Calculations on SnNi (#191) with PBE yield a magnetic moment of 0.00 μB per atom.
Calculations on Mo3Li2N2S4 (#8) with r²SCAN yield a formation energy of -0.94 eV per atom.
With r²SCAN, we obtain for Pd2AgRbO4 (#139) a volume of 15.1 Å³ per atom.
With r²SCAN+D4, we obtain for ScSbTe3 (R3m) a magnetic moment of 0.00 μB per atom.
Calculations on CoFe4O8 (R3m) with r²SCAN+U yield a density of 4.81 g/cm³ and an energy above competing phases of 129 meV/atom.
With PBEsol+DMFT at 600 K, paramagnetic, we obtain for MnCaO2 (#166) (double counting: following, kelvin: 600) a gap of the paramagnet by DMFT of 4.6 eV, a paramagnet's largest lasting local moment along one axis by DMFT of 4.9 μB and a largest instantaneous local moment along one axis by DMFT of 4.87 μB.
With PBEsol, we obtain for BiSrRb (#129) a mean linear thermal expansion at 300 K in the full quasi-harmonic approximation by PBEsol of 24.5 10⁻⁶/K and a share of the positive part of the expansion at 300 K that modes with a negative Grüneisen parameter cancel, by PBEsol of 0.0 %.
With LDA, we obtain for Pb12Pt4La (#204) a volume of 26.5 Å³ per atom.
With r²SCAN, we obtain for Zr2P2SeS (P4mm) a formation energy of -1.34 eV per atom.
With HSE06, on the structure from HSE06, we obtain for Li2SrCaF6 (Cm) an electronic permittivity in HSE06 of 2.16.
With r²SCAN+U fit to orders, we obtain for CoCsO2 (#33) (transition: Néel) a mean-field Néel temperature by the fit to orders of 1111 K, a Curie-Weiss temperature by the fit to orders of -1196 K, a magnon bandwidth by the fit to orders of 142 meV and a magnon speed by the fit to orders of 45.4 km/s.
With r²SCAN+rVV10, we obtain for YbCsBr3 (#221) a density of 5.02 g/cm³, an energy above competing phases of -27 meV/atom and a cohesive energy of 3.67 eV/atom.